- C14H16ClNO2 (P21): r2SCAN+rVV10 conduction-band effective mass along b 8.6 m₀, electron effective mass along a 14 m₀, conduction-band effective mass normal to the (001) plane 21 m₀
- NiO6TeZn2 (C2/c): r2SCAN+U electron effective mass me* at 9° from a 0.24 m₀, conduction-band effective mass along b 0.26 m₀, conduction-band effective mass at 9° from the normal to the (001) plane 0.32 m₀